Formula  Symmetry  Case  Functional  Work function [eV]
K$_3$Cs(0001)  P6$_3$/mmc, #194  -  r2SCAN+rVV10  2.27
Sn$_3$HgSbP(0 0 1)  P2$_1$/m, #11  -  r2SCAN+rVV10  4.49
RhRuSc$_2$(3 3 1)  Fm$\bar{3}$m, #225  -  r2SCAN  3.80
SnCoSc(2 1 0)  Pnma, #62  -  r2SCAN  3.91
Co$_4$Sc$_3$P$_4$(1 2 1)  Immm, #71  -  r2SCAN  4.16
ScGe (scandium monogermanide)  Cmcm, #63  (1 1 1) face  r2SCAN+rVV10  4.21
Bi$_2$TlCa(3 1 1)  P4/mmm, #123  -  r2SCAN+rVV10  3.41
Pt$_2$ScSi(1 3 2)  Cmcm, #63  -  r2SCAN  4.11
BePrN(1 0 1)  Cmcm, #63  -  r2SCAN  2.58
AlPt$_7$Ca$_2$P$_3$(1 1 6)  I$\bar{4}$m2, #119  -  r2SCAN  4.45
AgCu$_2$Y$_6$(1 0 0)  Immm, #71  -  r2SCAN+rVV10  3.01
Th$_3$YN(1 1 0)  Pm$\bar{3}$m, #221  -  r2SCAN  3.00